formula	space group	system	functional	mean distance to the nearest neighbour [Å]	distance between the film's outermost nuclei [Å]	shortest distance between two atoms [Å]
Ca2ZnO3	Immm	(010) surface, 14.0 Å film	HSE06 hybrid DFT	2.206	11.91	2.084
(11-20)-oriented trigonal ordered In0.5Ga0.5As0.25Sb0.75 surface	P3m1	d_slab = 6.6 Å	r2SCAN meta-GGA	2.643	5.217	2.449
(110)-oriented tetragonal AgAl8 surface	I4/mmm	d_slab = 12.1 Å	r2SCAN meta-GGA	2.823	10.19	2.810
HfTi3C2As2	P3m1	(11-20) surface, 6.4 Å film	r2SCAN meta-GGA	2.189	5.598	2.036